Calculated properties

Formula; System; Theory; Remark; Result
Zr–O bond cleavage by HCl in the zirconium silicate cluster model ZrF3-OSi(OH)3 in aqueous solution; 3 further explicit waters, etchant at 1 mol/L, its parts already together, an alternative to the lowest path found, a path on which the metal first binds the new group; ωB97M-V/SMD//B3LYP-D4; "this method missed its lab check; the metal has fewer neighbors than in many solids, so may react far more easily than its film; the metal may hold too few waters; ωB97M-V's barriers on metals are below measured ones; forms with a further bridge, which can be much lower, were left out"; Gibbs free energy barrier at 25 °C (largest rise from the reactants or any preceding minimum) 40.0 kJ mol⁻¹
H3PO4-aided aqueous reaction of water with the SiGe model cluster Si(GeH3)3-OH that breaks the Si–O bond; 3 further explicit waters, etchant at 1 mol/L, associative path; r2SCAN-D4/SMD//B3LYP-D4; this method missed its lab check; "Gibbs free energy barrier at 25 °C (largest rise from the reactants or any preceding minimum) 79.6 kJ mol⁻¹; base-10 logarithm of the per-bond Eyring rate in s⁻¹ at 25 °C and an etchant concentration of 1 mol L⁻¹ -1.2"
splitting of InCl2(H2O)-OIn(OH)2(H2O) (In2O3 model cluster) at the In–O bond by H2O2 (its O–O bond remaining unbroken) under aqueous conditions; 3 further explicit waters, etchant at 1 mol/L, an alternative to the lowest path found, a path on which the metal first binds the new group; PBE0-D3(BJ)/SMD//B3LYP-D4; "this method missed its lab check; the metal has fewer neighbors than in many solids, so may react far more easily than its film; the metal may hold too few waters; ωB97M-V's barriers on metals are below measured ones; forms with a further bridge, which can be much lower, were left out"; Gibbs free energy barrier at 25 °C (largest rise from the reactants or any preceding minimum) 35.6 kJ mol⁻¹
aqueous-phase scission of the hafnium–oxygen bond in Hf(OH)3-OHf(OH)3 (a molecular model for HfO2) by H3PO4; 3 further explicit waters, etchant at 1 mol/L, a path on which the metal first binds the new group; ωB97M-V/C-PCM//B3LYP-D4; "this method missed its lab check; the metal has fewer neighbors than in many solids, so may react far more easily than its film; the metal may hold too few waters; ωB97M-V's barriers on metals are below measured ones; forms with a further bridge, which can be much lower, were left out"; "Δ‡G at 25 °C (greatest increase from the reactants or any preceding local minimum, counting those off the path) 57.5 kJ mol⁻¹; base-10 logarithm of the per-bond Eyring rate in s⁻¹ at 25 °C and an etchant concentration of 1 mol L⁻¹ 2.7"
H3PO4-assisted hydrolysis of the Si–N bond in the silicon nitride cluster model Si(NHSiH3)(OH)2-NHSiH3 in aqueous solution; 3 further explicit waters, etchant at 1 mol/L, associative path; ωB97M-V/SMD//B3LYP-D4; "this method missed its lab check; another of the molecules may react from a side branch more easily; ωB97M-V's Si-N barriers are far below those from measured etch rates"; "Gibbs free energy barrier at 25 °C (largest rise from the reactants or any preceding minimum) 50.8 kJ mol⁻¹; base-10 logarithm of the per-bond Eyring rate in s⁻¹ at 25 °C and an etchant concentration of 1 mol L⁻¹ 3.9"
the aqueous cleavage of the Si-N bond of Si(NH2)3-NH2 (a cluster model of silicon nitride) by OH⁻; 4 further explicit waters, etchant at 1 mol/L, associative path; DLPNO-CCSD(T)/CBS//B3LYP-D4 plus ωB97M-V/SMD solvation; "this method missed its lab check; ωB97M-V's Si-N barriers are far below those from measured etch rates"; "Gibbs free energy barrier at 25 °C (largest rise from the reactants or any preceding minimum) 65.3 kJ mol⁻¹; base-10 logarithm of the per-bond Eyring rate in s⁻¹ at 25 °C and an etchant concentration of 1 mol L⁻¹ 1.3"
the aqueous cleavage of the Si-O bond of Si(CH3)2-O in the ring Si(CH3)2O(SiH2O) (a cluster model of a low-k organosilicate) by acid hydrolysis with H3O⁺; 3 further explicit waters, etchant at 1 mol/L, an alternative to the lowest path found, direct path with no adduct; PBE0-D3(BJ)/SMD//B3LYP-D4; "this method missed its lab check; probably too high, as the hydronium must stay beside the bond"; Gibbs free energy barrier at 25 °C (largest rise from the reactants or any preceding minimum) 55.1 kJ mol⁻¹
the aqueous cleavage of the Si-O bond of Si(OH)3-OSi(OH)3 (a cluster model of SiO2) by HF; 6 further explicit waters, etchant at 1 mol/L, associative path; LC-ωPBE-D3(BJ)/SMD//B3LYP-D4; this method missed its lab check; "Gibbs free energy barrier at 25 °C (largest rise from the reactants or any preceding minimum) 50.9 kJ mol⁻¹; base-10 logarithm of the per-bond Eyring rate in s⁻¹ at 25 °C and an etchant concentration of 1 mol L⁻¹ 3.9"
cleavage of the Si-N bond in Si(OH)F2-NHSiH3 (Si3N4 cluster model) by aqueous HF in the presence of HCl; 3 further explicit waters, etchant at 1 mol/L, its parts already together, an alternative to the lowest path found, associative path; LC-ωPBE-D3(BJ)/SMD//B3LYP-D4; "this method missed its lab check; rough, as a constrained structure stands in for a saddle; ωB97M-V's Si-N barriers are far below those from measured etch rates"; Gibbs free energy barrier at 25 °C (largest rise from the reactants or any preceding minimum) 56.6 kJ mol⁻¹
the aqueous cleavage of the Ga-N bond of GaCl2(H2O)-NHGa(OH)2(H2O) (a cluster model of GaN) by acid hydrolysis with H3O⁺; 3 further explicit waters, etchant at 1 mol/L, hydrolysis; PBE0-D3(BJ)/SMD//B3LYP-D4; "this method missed its lab check; the metal has fewer neighbors than in many solids, so may react far more easily than its film; the metal may hold too few waters; ωB97M-V's barriers on metals are below measured ones; forms with a further bridge, which can be much lower, were left out"; "Gibbs free energy barrier at 25 °C (largest rise from the reactants or any preceding minimum) 77.0 kJ mol⁻¹; base-10 logarithm of the per-bond Eyring rate in s⁻¹ at 25 °C and an etchant concentration of 1 mol L⁻¹ -0.7"
aqueous cleavage of the Si-Si bond of SiH(OSiH3)(SiH3)-SiH3 (a cluster model of silicon's native oxide) by water (helped by H3PO4); 3 further explicit waters, etchant at 1 mol/L, an alternative to the lowest path found, associative path; r2SCAN-D4/SMD//B3LYP-D4; this method missed its lab check; Gibbs free energy barrier at 25 °C (largest rise from the reactants or any preceding minimum) 123.9 kJ mol⁻¹
aqueous-phase scission of the tungsten–oxygen bond in WO2(OH)-OWO2OH (a molecular model for WO3) by H2SO4; 3 further explicit waters, etchant at 1 mol/L, its parts already together, a path on which the metal first binds the new group; LC-ωPBE-D3(BJ)/SMD//B3LYP-D4; "this method missed its lab check; the metal has fewer neighbors than in many solids, so may react far more easily than its film; the metal may hold too few waters; ωB97M-V's barriers on metals are below measured ones; forms with a further bridge, which can be much lower, were left out"; "Gibbs free energy barrier at 25 °C (largest rise from the reactants or any preceding minimum) 37.7 kJ mol⁻¹; common logarithm of the transition-state theory (TST) rate per bond per second with 1 molar pre-associated etchant at 25 °C 6.2"
reaction of Si(OH)3-F with aqueous H3O⁺ that breaks the Si-F bond by acid hydrolysis; 6 further explicit waters, etchant at 1 mol/L, an alternative to the lowest path found, associative path; LC-ωPBE-D3(BJ)/SMD//B3LYP-D4; "this method missed its lab check; probably too high, as the hydronium must stay beside the bond"; Gibbs free energy barrier at 25 °C (largest rise from the reactants or any preceding minimum) 83.4 kJ mol⁻¹
reaction in which peracetic acid oxidizes the Si–Sn bond of the SiGeSn model cluster SiH3–SnH3 in water; 3 further explicit waters, etchant at 1 mol/L, multistep oxidation; PBE0-D3(BJ)/SMD//B3LYP-D4; this method missed its lab check; "Gibbs free energy barrier at 25 °C (largest rise from the reactants or any preceding minimum) 95.1 kJ mol⁻¹; base-10 logarithm of the per-bond Eyring rate in s⁻¹ at 25 °C and an etchant concentration of 1 mol L⁻¹ -3.9"
reaction of the F⁻ anion with the silicon nitride model compound SiF3-NHSiH3 to break the Si–N bond under aqueous conditions; 2 further explicit waters, etchant at 1 mol/L, associative path; LC-ωPBE-D3(BJ)/SMD//B3LYP-D4; "this method missed its lab check; ωB97M-V's Si-N barriers are far below those from measured etch rates"; "Gibbs free energy barrier at 25 °C (largest rise from the reactants or any preceding minimum) 44.7 kJ mol⁻¹; base-10 logarithm of the per-bond Eyring rate in s⁻¹ at 25 °C and an etchant concentration of 1 mol L⁻¹ 5.0"
Si(NH2)3-NH2 + H3O⁺ acid hydrolysis reaction in water (Si–N cleavage, silicon nitride cluster model); 4 further explicit waters, etchant at 1 mol/L, an alternative to the lowest path found, associative path; r2SCAN-D4/SMD//B3LYP-D4; "this method missed its lab check; a structure keeps a stray imaginary mode; ωB97M-V's Si-N barriers are far below those from measured etch rates"; Gibbs free energy barrier at 25 °C (largest rise from the reactants or any preceding minimum) 41.9 kJ mol⁻¹
aqueous-phase hydrolysis of the Si-O linkage by water in the Si(OH)3-OSi(OH)2F cluster representing SiO2; 3 further explicit waters, in pure water, associative path; PBE0-D3(BJ)/SMD//B3LYP-D4; this method missed its lab check; "Gibbs free energy barrier at 25 °C (largest rise from the reactants or any preceding minimum) 78.2 kJ mol⁻¹; base-10 logarithm of the per-bond Eyring rate (s⁻¹) in neat water at 25 °C -0.9"
the aqueous cleavage of the Si-O bond of SiF3-OGa(OH)2(H2O) (a cluster model of a silicate of Ga) by HF with H3O⁺; 3 further explicit waters, etchant at 1 mol/L, its parts already together, associative path; ωB97M-V/C-PCM//B3LYP-D4; "this method missed its lab check; the metal has fewer neighbors than in many solids, so may react far more easily than its film; the metal may hold too few waters; forms with a further bridge, which can be much lower, were left out"; "Gibbs free energy barrier at 25 °C (largest rise from the reactants or any preceding minimum) 35.6 kJ mol⁻¹; common logarithm of the transition-state theory (TST) rate per bond per second with 1 molar pre-associated etchant at 25 °C 6.6"
NH3-aided aqueous reaction of water with the SiGe model cluster Si(GeH3)3-GeH3 that breaks the Si–Ge bond; 3 further explicit waters, etchant at 1 mol/L, associative path; PBE0-D3(BJ)/SMD//B3LYP-D4; "this method missed its lab check; ωB97M-V's barriers for Ge and SiGe are far above those from measured etch rates"; "Gibbs free energy barrier at 25 °C (largest rise from the reactants or any preceding minimum) 88.3 kJ mol⁻¹; base-10 logarithm of the per-bond Eyring rate in s⁻¹ at 25 °C and an etchant concentration of 1 mol L⁻¹ -2.7"
the aqueous cleavage of the Si-N bond of Si(OH)3-NHSiH3 (a cluster model of silicon nitride) by water; 6 further explicit waters, in pure water, associative path; ωB97M-V/SMD//B3LYP-D4; "this method missed its lab check; ωB97M-V's Si-N barriers are far below those from measured etch rates"; "Gibbs free energy barrier at 25 °C (largest rise from the reactants or any preceding minimum) 71.1 kJ mol⁻¹; base-10 logarithm of the per-bond Eyring rate (s⁻¹) in neat water at 25 °C 0.3"
aqueous cleavage of the Ge-H bond of GeH2(GeH3)-H (a cluster model of germanium) by F⁻ with NH4⁺; 3 further explicit waters, etchant at 1 mol/L, its parts already together, direct path with no adduct; ωB97M-V/C-PCM//B3LYP-D4; "this method missed its lab check; ωB97M-V's barriers for Ge and SiGe are far above those from measured etch rates"; "Gibbs free energy barrier at 25 °C (largest rise from the reactants or any preceding minimum) 153.8 kJ mol⁻¹; common logarithm of the transition-state theory (TST) rate per bond per second with 1 molar pre-associated etchant at 25 °C -14.2"
the aqueous cleavage of the W-O bond of WO2(OH)-OWO2OH (a cluster model of WO3) by HF; 2 further explicit waters, etchant at 1 mol/L, an alternative to the lowest path found, a path on which the metal first binds the new group; LC-ωPBE-D3(BJ)/SMD//B3LYP-D4; "this method missed its lab check; the vibrations don't confirm a saddle; the metal has fewer neighbors than in many solids, so may react far more easily than its film; the metal may hold too few waters; ωB97M-V's barriers on metals are below measured ones; forms with a further bridge, which can be much lower, were left out"; Gibbs free energy barrier at 25 °C (largest rise from the reactants or any preceding minimum) 48.1 kJ mol⁻¹
the aqueous cleavage of the Si-O bond of Si(CH3)2(OH)-OSi(OH)3 (a cluster model of a low-k organosilicate) by HF with HCl; 3 further explicit waters, etchant at 1 mol/L, its parts already together, an alternative to the lowest path found, associative path; ωB97M-V/SMD//B3LYP-D4; this method missed its lab check; Gibbs free energy barrier at 25 °C (largest rise from the reactants or any preceding minimum) 67.4 kJ mol⁻¹
rupture of the Si–N bond of SiF3-N(SiH3)2 (a model cluster for silicon nitride) by a water molecule with the aid of the F⁻ anion in aqueous solution; 3 further explicit waters, etchant at 1 mol/L, a second alternative to the lowest path found, associative path; LC-ωPBE-D3(BJ)/SMD//B3LYP-D4; "this method missed its lab check; rough, as a constrained structure stands in for a saddle; ωB97M-V's Si-N barriers are far below those from measured etch rates"; Gibbs free energy barrier at 25 °C (largest rise from the reactants or any preceding minimum) 41.9 kJ mol⁻¹
aqueous cleavage of the Si-H bond of SiH-H on an edge of a ten-atom cage cut from silicon and capped with H, as on a (100) face (a cluster model of silicon) by F⁻ with NH4⁺; 3 further explicit waters, etchant at 1 mol/L, its parts already together, direct path with no adduct; ωB97M-V/C-PCM//B3LYP-D4; "this method missed its lab check; a lower path may exist"; "Gibbs free energy barrier at 25 °C (largest rise from the reactants or any preceding minimum) 102.0 kJ mol⁻¹; common logarithm of the transition-state theory (TST) rate per bond per second with 1 molar pre-associated etchant at 25 °C -5.1"
HF-induced Si–Si bond breaking in water at a SiH2-Si edge position of the H-passivated Si10 cage mimicking Si(100); 3 further explicit waters, etchant at 1 mol/L, associative path; PBE0-D3(BJ)/SMD//B3LYP-D4; "this method missed its lab check; rough, as its top isn't a saddle"; "Gibbs free energy barrier at 25 °C (largest rise from the reactants or any preceding minimum) 97.1 kJ mol⁻¹; base-10 logarithm of the per-bond Eyring rate in s⁻¹ at 25 °C and an etchant concentration of 1 mol L⁻¹ -4.2"
aqueous-phase hydrolysis of the Si-O linkage by water in the Si(OH)2F-OSi(OH)3 cluster representing SiO2; 1 further explicit water, in pure water, associative path; DLPNO-CCSD(T)/CBS//B3LYP-D4 plus ωB97M-V/SMD solvation; this method missed its lab check; "Gibbs free energy barrier at 25 °C (largest rise from the reactants or any preceding minimum) 87.7 kJ mol⁻¹; base-10 logarithm of the per-bond Eyring rate (s⁻¹) in neat water at 25 °C -2.6"
aqueous Si–O cleavage of Si(OH)F2-OH by the H3PO4/H3O⁺ pair; 3 further explicit waters, etchant at 1 mol/L, its parts already together, associative path; ωB97M-V/SMD//B3LYP-D4; this method missed its lab check; "Gibbs free energy barrier at 25 °C (largest rise from the reactants or any preceding minimum) 45.4 kJ mol⁻¹; common logarithm of the transition-state theory (TST) rate per bond per second with 1 molar pre-associated etchant at 25 °C 4.8"
aqueous etch step in which water, assisted by NH3, cleaves the Si-Si bond of the Si cluster model SiH2(OH)-SiH3; 3 further explicit waters, etchant at 1 mol/L, associative path; LC-ωPBE-D3(BJ)/SMD//B3LYP-D4; this method missed its lab check; "Gibbs free energy barrier at 25 °C (largest rise from the reactants or any preceding minimum) 67.9 kJ mol⁻¹; base-10 logarithm of the per-bond Eyring rate in s⁻¹ at 25 °C and an etchant concentration of 1 mol L⁻¹ 0.9"
the aqueous cleavage of the Zr-N bond of Zr(OH)3-NH2 (a cluster model of the oxidised surface of a nitride of Zr) by HCl; 3 further explicit waters, etchant at 1 mol/L, its parts already together, a path on which the metal first binds the new group; ωB97M-V/C-PCM//B3LYP-D4; "this method missed its lab check; the metal has fewer neighbors than in many solids, so may react far more easily than its film; the metal may hold too few waters; ωB97M-V's barriers on metals are below measured ones"; "Gibbs free energy barrier at 25 °C (largest rise from the reactants or any preceding minimum) 48.0 kJ mol⁻¹; common logarithm of the transition-state theory (TST) rate per bond per second with 1 molar pre-associated etchant at 25 °C 4.4"
reaction in water of the HF2⁻ anion with the silicon nitride model compound Si(NH2)3-NH2 to break the Si–N bond; 1 further explicit water, etchant at 1 mol/L, an alternative to the lowest path found, associative path; ωB97M-V/C-PCM//B3LYP-D4; "this method missed its lab check; with so few waters the barrier may be far off; ωB97M-V's Si-N barriers are far below those from measured etch rates"; Gibbs free energy barrier at 25 °C (largest rise from the reactants or any preceding minimum) 67.8 kJ mol⁻¹
aqueous cleavage of the Ge-O bond of GeH(GeH3)2-OH (a cluster model of germanium) by OH⁻; 3 further explicit waters, etchant at 1 mol/L, associative path; ωB97M-V/C-PCM//B3LYP-D4; this method missed its lab check; "Gibbs free energy barrier at 25 °C (largest rise from the reactants or any preceding minimum) 34.0 kJ mol⁻¹; base-10 logarithm of the per-bond Eyring rate in s⁻¹ at 25 °C and an etchant concentration of 1 mol L⁻¹ 6.8"